Computed values

| Compound | Symmetry | Case | Theory | Result |
|---|---|---|---|---|
| KSrRhF₆ | P312, trigonal | biaxial ε_∥ = +1.5%, (112̄0) plane | SevenNet-l3i5 (machine-learned potential) | strain energy E_s 1.352 meV/atom; average in-plane normal stress (+ tensile, − compressive) 0.833 GPa |
| Zn6SeSTe4 | I222 | -2.4% biaxial strain in the (010) plane, other dimensions held | DFT (PBEsol) | strain energy E_s 12.68 meV/atom; average in-plane normal stress (+ tensile, − compressive) -3.906 GPa |
| periclase (magnesium oxide) | - | +3.6% (110) biaxial strain, out-of-plane dimension fixed | vdW-DF-cx | strain energy E_s 27.95 meV/atom; average in-plane normal stress (+ tensile, − compressive) 11.99 GPa |
| TiGeO₄ | I4̄m2, tetragonal | biaxial ε_∥ = +2.4%, (001) plane | PET-OMAD-S+D3(BJ) (machine-learned potential) | strain energy E_s 10.77 meV/atom; average in-plane normal stress (+ tensile, − compressive) 6.468 GPa |
| two-layer pseudowollastonite (calcium metasilicate) | - | +1.2% uniaxial deformation along [001] | DFT (r2SCAN) | strain energy E_s 0.715 meV/atom; applied uniaxial stress (σ > 0 for tension) 1.460 GPa |
| AsSeCl | P3m1, trigonal | biaxial ε_∥ = -1.5%, (0001) plane | vdW-DF-C09 | strain energy E_s 3.472 meV/atom; average in-plane normal stress (+ tensile, − compressive) -1.654 GPa |
| Sc3BiSeTe5 | Cm | -2% biaxial strain in the (100) plane | r2SCAN+rVV10 | strain energy E_s 6.929 meV/atom; average in-plane normal stress (+ tensile, − compressive) -1.881 GPa |
| InGa₃P₃As | Amm2, orthorhombic | -1% uniaxial deformation along [001] | DFT (PBEsol) | strain energy E_s 0.546 meV/atom; applied uniaxial stress (σ > 0 for tension) -0.786 GPa |
| AlB₂N₃ | P4̄m2, tetragonal | biaxial ε_∥ = +1.5%, (001) plane | PET-OMAD-S (machine-learned potential) | strain energy E_s 5.903 meV/atom; average in-plane normal stress (+ tensile, − compressive) 8.549 GPa |
| Ag₄Al₃ | Immm, orthorhombic | biaxial ε_∥ = +1%, (001) plane | PET-MAD-S 1.6 (machine-learned potential) | strain energy E_s 1.068 meV/atom; average in-plane normal stress (+ tensile, − compressive) 1.060 GPa |
| sanmartinite (zinc tungstate) | - | -2.4% uniaxial deformation along [001] | DFT (PBEsol) | strain energy E_s 4.042 meV/atom; applied uniaxial stress (σ > 0 for tension) -4.897 GPa |
| MoN | P63/mmc | +0.5% uniaxial strain along [0001] | MACE-MPA-0 (machine-learned potential) | strain energy E_s 0.570 meV/atom; applied uniaxial stress (σ > 0 for tension) 3.660 GPa |
| monoclinic HfO2 | P21/c | -2.4% uniaxial strain along [100] | DFT (r2SCAN) | strain energy E_s 5.166 meV/atom; applied uniaxial stress (σ > 0 for tension) -5.630 GPa |
| ZnGa₂GeN₄ | I4̄2m, tetragonal | +4.5% (001) biaxial strain, out-of-plane dimension fixed | PET-MAD-S 1.6+D3(BJ) (machine-learned potential) | strain energy E_s 53.65 meV/atom; average in-plane normal stress (+ tensile, − compressive) 15.51 GPa |
| tantalum pentoxide (Ta₂O₅) | Pmmn, orthorhombic | -2% uniaxial deformation along [001] | DFT (r2SCAN) | strain energy E_s 8.305 meV/atom; applied uniaxial stress (σ > 0 for tension) -11.70 GPa |
| 2H delafossite silver aluminate | - | biaxial ε_∥ = +1%, (0001) plane | DFT (r2SCAN) | strain energy E_s 2.413 meV/atom; average in-plane normal stress (+ tensile, − compressive) 3.749 GPa |
| orthorhombic LaScO3 | Pnma | +2.4% uniaxial strain along [010] | PET-MAD-S 1.6 (machine-learned potential) | strain energy E_s 4.215 meV/atom; applied uniaxial stress (σ > 0 for tension) 4.189 GPa |
| In₂Al₂P₃Sb | R3m, rhombohedral | biaxial ε_∥ = +1%, (112̄0) plane | DFT (r2SCAN) | strain energy E_s 2.203 meV/atom; average in-plane normal stress (+ tensile, − compressive) 1.387 GPa |
| zirconium germanate (ZrGeO₄) | Cmmm, orthorhombic | -1.5% uniaxial deformation along [100] | rigid-ion Morse (force field) | strain energy E_s 2.859 meV/atom; applied uniaxial stress (σ > 0 for tension) -5.547 GPa |
| scandium oxysulfide (Sc₂O₂S) | P3̄m1, trigonal | uniaxially strained by -4.5% along [0001], zero transverse strain | DFT (r2SCAN) | strain energy E_s 23.86 meV/atom; applied uniaxial stress (σ > 0 for tension) -12.58 GPa |
| InAl₂PAs₂ | I4̄m2, tetragonal | -2% uniaxial deformation along [110] | DFT-LDA | strain energy E_s 2.009 meV/atom; applied uniaxial stress (σ > 0 for tension) -1.327 GPa |
| PbSnSSe | R3̄m, rhombohedral | -3% (0001) biaxial strain, out-of-plane dimension fixed | DFT (r2SCAN) | strain energy E_s 19.56 meV/atom; average in-plane normal stress (+ tensile, − compressive) -4.119 GPa |
| Sr₂HfPtO₆ | C2/m, monoclinic | biaxial ε_∥ = -1.5%, (001) plane | DFT (PBEsol) | strain energy E_s 4.387 meV/atom; average in-plane normal stress (+ tensile, − compressive) -3.693 GPa |
| K₃ZnF₆ | P1̄, triclinic | +3% (001) biaxial strain, out-of-plane dimension fixed | DFT (r2SCAN) | strain energy E_s 6.867 meV/atom; average in-plane normal stress (+ tensile, − compressive) 2.043 GPa |